DFT results

1. Cu₂S₅Sr₂U in C2/m, uniaxial [001] strain of +3%: PBEsol longest distance from U to its first shell of neighbours 2.710 Å, mean transverse strain -0.699 %